First-principles data

Compound  Space group  System  Method  Remark  Result
SiO₂-covered Si(001) (model #3)  -  Si atom (bonded to 1 N at 1.82 Å and 3 Si at 2.37 to 2.42 Å; bonded to the added N; 2.0 Å into the Si from the interface) at a Si dangling bond (backed by three Si, a centre of the Pb family) with N in place of the Si (charge 0; 1.1 Å into the Si from the interface) in a stack  HSE06 ΔSCF  atoms' shifts narrowly missed their lab check; one small model of the interface; the frozen core made Si's shifts 12% too large in test molecules  Si 2p binding energy shift with respect to the average in the interior of defect-free silicon 0.82 eV
an isolated pair of neutral Be and W atoms  -  lowest electronic state found, relative to the separate atoms  scalar-relativistic Hartree-Fock  not checked against measurements; lacks spin-orbit coupling, which matters here  two-body interaction energy at 1.3 Å separation 12.91 eV; two-body interaction energy at 1.4 Å separation 9.395 eV; two-body interaction energy at 1.5 Å separation 6.983 eV; two-body interaction energy at 1.6 Å separation 5.053 eV; two-body interaction energy at 1.8 Å separation 2.173 eV; two-body interaction energy at 2 Å separation 0.640 eV
a single Ru adatom on one layer of pseudomorphic Pt on Ru(0001)  -  -  PBEsol  the same calculation in r2SCAN+rVV10 missed its lab check on metal adatoms; the added element's arrangement is assumed  E_ad, free-atom reference (negative for exothermic adsorption) -4.327 eV
(111) surface of iridium with 25% of its fcc hollows occupied by oxygen in a 2×2 superstructure  -  Ru atom (in C14H17Ru; bonded to 10 C) of the adsorbed product of the step Ru(EtCp)2 → C14H17Ru* + H* (Ru(EtCp)2 dissociates at a C-H bond of an ethyl's CH3), θ = 0.98 nm⁻²  r2SCAN ΔSCF on r2SCAN+rVV10 geometries  its lab check passed, but had no case like this; its calibration, in a metal, may not carry over; the product may have lower forms; less sure for a transition metal in a compound  ruthenium 3d5/2 electron binding energy below the Fermi level after calibration against a single experimental peak 279.80 eV
the gas-phase ion-pair formation e⁻ + ZnMe(NSi2H6) → Zn(NSi2H6)⁻ + CH3⁺ + e⁻  -  -  r2SCAN-D4//ωB97X-D3(BJ)  not checked against measurements  thermochemical reaction threshold ΔE(0 K) 11.15 eV
hafnia (HfO₂)  No. 29  Si_Hf-Hᵢ associate, charge -1, C1 symmetry, local vibrational mode: the 5th highest of 6, mainly a stretch of O-Si  r2SCAN  -  normalized kinetic energy distribution (KED) weight in the mode for a neighboring O atom 1.66 Å away from the defect's Si 0.57; fractional contribution of the defect's silicon atom to the kinetic energy of the mode 0.25; normalized kinetic energy distribution (KED) weight in the mode for a neighboring O atom 1.67 Å away from the defect's Si 0.09
Al₅Ba₅Pb  No. 187  cell and coordinates from the r²SCAN meta-GGA  LAK  -  areal ballistic conductance for transport normal to the (0001) plane 0.117 ×10¹⁵ S/m²; areal ballistic conductance for transport normal to the (101̄0) plane 0.148 ×10¹⁵ S/m²; areal ballistic conductance for transport normal to the (112̄0) plane 0.156 ×10¹⁵ S/m²; areal ballistic conductance for transport normal to the (101̄1) plane 0.158 ×10¹⁵ S/m²
gaseous GaMe2(NMe2)  -  name: (dimethylamido)dimethylgallium  ωB97X-D3(BJ)  -  stockholder (Hirshfeld) charge on Ga 0.51 e; Hirshfeld charge q(CH3) of each methyl ligand -0.16 e; Hirshfeld group charge q(NMe₂) -0.19 e
an adatom of Cl on free-standing monolayer 1T-ZrSe2  -  -  r2SCAN+rVV10 with spin–orbit coupling  such values missed their lab check  ε(+/-) − E_v -0.04 eV; E_c − ε(+/-) 0.73 eV; charge-state transition energy E(+1/-1) on the absolute vacuum scale -5.88 eV
copper dialuminide (CuAl₂)  No. 140  free-standing (110) slab, 0.57 nm thick,, [001] transport at 300 K, 5-atomic-layer slab with two Al-terminated surfaces, each cleaved 1.35 Å above the underlying Al layer, top side carrying an ordered O adlayer of 4.9 × 10¹⁴ atoms/cm²  RPBE on rescaled r2SCAN geometries  not checked against measurements  conductance per unit width in the ballistic limit (Fermi energy shifted by -0.2 eV) 2.31 G₀/nm; conductance per unit width in the ballistic limit (Fermi energy shifted by -0.1 eV) 2.61 G₀/nm; conductance per unit width in the ballistic limit (Fermi energy shifted by +0.1 eV) 4.03 G₀/nm; conductance per unit width in the ballistic limit (Fermi energy shifted by +0.2 eV) 4.83 G₀/nm
amorphous organosilicate dielectric (SiCOH) containing one -CH3 group per silicon atom (simulated as Si₂₂C₂₂O₃₃H₆₆)  -  reaction Si-CH3 + NH3 → Si-NH2 + CH4 of one molecule with one Si-CH3 bond, final state of the reaction at one representative bond, initial d(Si–C) = 1.85 Å, attacked Si bound to 3 O + 1 C, leaving C to 3 H + 1 Si, initial angles to the bond at C = 110°, 111°, 112°  r2SCAN+rVV10  the glass is a bond-switching model  QTAIM charge of the attacked Si center 3.24 e; Bader charge q of the N from the incoming molecule -1.66 e
Al(acac)* → Al* + acac* on the Rh(211) surface  -  acac: acetylacetonate  harmonic transition-state theory on RPBE//rev-vdW-DF2  -  log10 of the forward rate constant in s⁻¹ at 200 °C -6.1; log10 of the forward rate constant in s⁻¹ at 300 °C -2.7; log10 of the forward rate constant in s⁻¹ at 400 °C -0.4; log10 of the reverse reaction rate per site in s⁻¹ at unit coverages and 300 °C 3.2
zirconium monocarbide (ZrC)  No. 225  (100) surface, 16.5 Å thick slab, relaxed (1×1) surface cell, cleaved between planes 2.36 Å apart, both surfaces terminated by Zr and C, topmost C atom  r2SCAN  -  vertical shift from the bulk lattice site (positive towards the vacuum) -0.03 Å; in-plane shift Δr_∥ from the bulk lattice site 0.00 Å; q_Bader -1.93 e; shortest carbon-zirconium distance 2.343 Å
a-InGaZnO₄ (cooling rate 270 K/ps)  -  O atom (bonded to 1 In, 1 Ga and 1 Zn; 3.69 Å from the defect) at an O vacancy holding one H (charge +1; as H on metal; the missing O was bonded to 1 In, 1 Ga and 2 Zn; nearest metals Ga at 1.9 Å, Zn at 2.0 Å, In at 2.1 Å, Zn at 2.6 Å and Ga at 3.5 Å)  LAK on r2SCAN geometries  such values missed their lab check; a learned potential made the glass  ¹⁷O quadrupolar coupling constant C_Q 4.75 MHz
4H-SiC:B (P63mc, [B] = 1.0×10²¹ cm⁻³, 2.08% of Si sites)  -  ordered array of neutral impurities on hexagonal (h) sites, 4 nearest-neighbor C, pure host's r2SCAN lattice, local symmetry 3m, spin-orbit coupling neglected  TASK on r2SCAN geometries  not checked against measurements; another form is close in energy, and other methods may prefer it  doping-induced valence band edge shift (aligned at the host cores) 0.120 eV; unfolded spectral weight of the valence band maximum 96 %; B character of the VBM 1.1 %; doping-induced conduction band edge shift (aligned at the host cores) 0.088 eV; CBM spectral weight 99 %; CBM weight on B 0.2 %
clean NiSi(010) surface (indexed in Pnma with b as the shortest axis)  -  C atom (in C2H5Ga; bonded to 2 H, C and Ga) of reacted GaEt3 (split into C2H5Ga (on Ni) and 2 × C2H5 (on Si)), θ = 0.89 nm⁻²  r2SCAN ΔSCF on r2SCAN+rVV10 geometries  not checked against measurements; the thin slab distorts; the surface is metastable, as it has a lower form; other products may be lower  core-level C 1s binding-energy shift (relative to C bonded to 2 H, C and Ga in gaseous GaEt3, after adding the adsorbate-free surface's work function) -0.73 eV; initial-state part of the C 1s shift (relative to C bonded to 2 H, C and Ga in gaseous GaEt3, after adding the adsorbate-free surface's work function) 1.45 eV; final-state (screening) part of the C 1s shift (relative to C bonded to 2 H, C and Ga in gaseous GaEt3, after adding the adsorbate-free surface's work function) -2.18 eV
HCHO precursor or gas species adsorbed on hydroxylated anatase TiO₂(001), terminal OH site density 4.7/nm²  -  coverage 0.78 per nm², reacted: CH3O2 (with OH from the surface, on Ti)  rev-vdW-DF2//r2SCAN+rVV10  not checked against measurements; the real surface's reconstruction is left out; other products may be lower  E_ads for reactive adsorption from the gas phase (negative if exothermic) -0.98 eV
CHC adlayer on the Mo/Si-terminated (110) surface of tetragonal MoSi₂  -  1.25 nm² of surface per periodic cell  rev-vdW-DF2  not checked against measurements  E_f per adsorbate at 0.8 nm⁻² (average, referenced to CH₄(g) and H₂(g)) 2.66 eV; E_f per adsorbate at 3.2 nm⁻² (average, referenced to CH₄(g) and H₂(g)) 2.92 eV
gaseous Mn(EtCp)2  -  name: bis(ethylcyclopentadienyl)manganese  B2GP-PLYP-D3(BJ)//ωB97X-D3(BJ)  a ground state's spin is unsure  IE_v 5.51 eV
Ti on Mo's site in free-standing monolayer 2H-MoTe2  -  -  HSE06  such sites, shapes and spins missed their lab check  Bader charge on Ti (q = -1) 1.43 e; M_tot (spin only, q = -2) 0.0 μB; shortest Ti–Te bond length, charge state -2 2.72 Å; Bader charge on Ti (q = -2) 1.43 e
wurtzite ZnO  P63mc  Ni on Zn's site, in its lowest form at each charge  HSE06  a doubtful electronic state; not checked against measurements  ε(+1/0) − E_VBM at ΔV/V = -1.5% (hydrostatic) 1.022 eV; ε(+1/0) − E_VBM at ΔV/V = +1.5% (hydrostatic) 1.032 eV; thermodynamic transition level ε(+1/0) relative to the valence band maximum under +2% biaxial strain in the (001) plane 1.028 eV; (+1/0) charge transition level above the VBM at -1% strain under uniaxial stress along [100], most favorable defect orientation 0.998 eV; (+1/0) charge transition level above the VBM at +1% strain under uniaxial stress along [100], most favorable defect orientation 0.998 eV
chlorine incorporated in place of oxygen in an amorphous oxide of In, Ga and Zn in the atomic ratio 4:1:1  -  fourfold-coordinated O site, originally 2.00 Å from Ga, 2.07 Å from Zn, 2.27 and 2.30 Å from two In  r2SCAN  a learned potential made the glass; not checked against measurements; one site in one model; includes a lasting rearrangement of the glass  reaction energy for filling the oxygen vacancy with ½Cl₂ (charge state +2 → +1, Fermi level at the CBM, negative if favorable) -1.02 eV
the gas-phase oxidative addition Ru(C6H6) + CH3OH → RuH(C6H6)(CH3O)  -  -  ωB97X-D3(BJ)  -  length of the reacting O–H bond in the second reactant 0.96 Å; Mayer bond order of the reacting O-H bond in the second reactant 0.98; q(O) (Hirshfeld, second reactant) -0.26 e
β-ZrF4(100) with one added ZrF4 unit  -  reaction ZrCl* + F* + HCl(g) → ZrCl2* + HF(g) at the added Zr atom (originally bonded to 6 F), 1.54 nm² cell  HSE06-D3(BJ)//r2SCAN+rVV10  not checked against measurements  reaction energy of the ligand's uptake 0.20 eV
As substituting for B in free-standing single-layer h-BN  -  -  rev-vdW-DF2  -  most stable charge state for E_F at midgap 0.00 e
cleavage of chlorine from surface-bound SiCl₃CH₃, with SiCl₂CH₃ and Cl both staying adsorbed, on tetragonal WSi₂(112) terminated by silicon  -  -  harmonic transition-state theory on RPBE//rev-vdW-DF2  the reactant is unbound in this method, so this means little  log10 of the forward rate constant in s⁻¹ at 200 °C 2.5; log10 of the forward rate constant in s⁻¹ at 300 °C 4.3; log10 of the forward rate constant in s⁻¹ at 400 °C 5.5
nitrogen incorporated in place of oxygen in an amorphous oxide of In, Ga and Zn in the atomic ratio 2:1:3  -  O site originally coordinated by two Zn at 1.98 and 2.02 Å and two In at 2.07 and 2.23 Å  r2SCAN  a learned potential made the glass; not checked against measurements, and a related check on crystals missed; a single hole may be bound too weakly; one site in one model  donor ionization energy (+/0) 0.97 eV; E_c − ε(0/-) 0.54 eV; ε(+/0) − E_v 0.14 eV; acceptor ionization energy (0/-) 0.56 eV
amorphous In-Ga-Zn-O (In:Ga:Zn = 1:2:1)  -  O atom (of a hydroxyl; neighbours Ga at 1.87 Å (which has 4 O), Zn at 1.98 Å (4 O); H at 0.987 Å; 0.99 Å from the defect) at interstitial H (charge +1; as a hydroxyl; nearest metals Zn at 2.4 Å, Ga at 2.4 Å, In at 2.4 Å, Ga at 2.8 Å and In at 2.8 Å)  HSE06 ΔSCF on r2SCAN geometries  a learned potential made the glass; without the cell's charged background, about 0.2 eV higher per unit of positive charge  core-electron binding energy shift ΔCEBE of O 1s from the O mean in the defect-free film 1.43 eV
Si(nPr)(OMe)3 adsorbed on amorphous SiO2 with 4.1 F per nm²  -  intact molecule, surface coverage 0.69 nm^-2  RPBE-D3//r2SCAN+rVV10  not checked against measurements; one small patch, and a learned potential made the glass; the surface is metastable, as it has a lower form  adsorption energy, defined as E(adsorbate/surface) − E(surface) − E(free adsorbate) -0.68 eV
otherwise bare GaN(101̄0)  -  reaction Zn(C2H5)2(g) + NH2* → NH(ZnC2H5)* + C2H6(g) (exchange with a surface group; the two bonds swap partners) at a surface Ga atom, H bonded to a neighbouring N, A = 1.32 nm² per cell  rev-vdW-DF2//r2SCAN+rVV10  not checked against measurements; a barrierless path may exist; a higher saddle may lie on the way; the saddle covers only a later part of the step  E_act, measured from the start of the reaction coordinate 1.37 eV; apparent activation energy (TS relative to the separated reactants) -1.27 eV; ΔE‡_rev (adsorbed products) 0.44 eV
gadolinium-doped Ga₀.₇₅Sc₀.₂₅N, hexagonal BN-like polymorph with planarity enforced, 12.5% cation-site doping  -  no applied stress, one SQS realization with cell contents Ga₃₀Sc₁₂Gd₆N₄₈  PBEsol  not checked against measurements  lattice parameter a 3.507 Å; c-axis length 4.641 Å
isolated neutral Ni–Cd atom pair  -  sign convention: + for a positive Cd end, state: lowest found  scalar-relativistic r2SCAN  -  dipole moment at a separation of 0.7 Å 1.66 D; dipole moment at a separation of 0.8 Å 2.21 D; dipole moment at a separation of 0.9 Å 0.82 D; dipole moment at a separation of 1 Å 0.63 D; dipole moment at a separation of 1.1 Å -0.01 D; dipole moment at a separation of 1.2 Å -0.31 D